Computed values

| crystal | space group | theory | remark | result |
|---|---|---|---|---|
| Cr2IrSe5 | C2/m, No. 12 | r²SCAN+rVV10 | the magnetic order is undecided | largest atomic magnetic moment 2.88 μ_B; magnetisation μ0M 0.00 T; abs(P(EF)) 0.00 %; lowest energy among non-FM spin configurations, referenced to FM -4 meV per magnetic atom |
| Ni5FeTe4 | Pc | r²SCAN | - | largest atomic magnetic moment 2.85 μ_B; magnetisation μ0M 0.00 T; abs(P(EF)) 0.00 %; lowest energy among non-FM spin configurations, referenced to FM -62 meV per magnetic atom |
| CrSiTeO7 | P1, No. 1 | r²SCAN+rVV10 | the magnetic order is undecided | largest atomic magnetic moment 2.22 μ_B; magnetisation μ0M 0.20 T; abs(P(EF)) 100 %; lowest energy among non-FM spin configurations, referenced to FM 0.0 meV per magnetic atom |
| Li2CoO3 | Fddd, No. 70 | r²SCAN+U | - | largest atomic magnetic moment 0.94 μ_B; magnetisation μ0M 0.00 T; lowest energy among non-FM spin configurations, referenced to FM -5 meV per magnetic atom |
| Pb2ScOsO6 | R3, No. 146 | HSE | the magnetic order is undecided | largest atomic magnetic moment 1.43 μ_B; magnetisation μ0M 0.00 T |
| Cr6C | P4/mmm, No. 123 | r²SCAN | - | largest atomic magnetic moment 2.45 μ_B; magnetisation μ0M 0.21 T; abs(P(EF)) 10 % |
| MgFeCo2 | R3m, No. 160 | r²SCAN | - | largest atomic magnetic moment 2.76 μ_B; magnetisation μ0M 1.29 T; abs(P(EF)) 56 %; lowest energy among non-FM spin configurations, referenced to FM 43 meV per magnetic atom |
| Cr2GeC MAX phase | - | r²SCAN | - | largest atomic magnetic moment 1.94 μ_B; magnetisation μ0M 0.00 T; abs(P(EF)) 0.00 %; lowest energy among non-FM spin configurations, referenced to FM -52 meV per magnetic atom |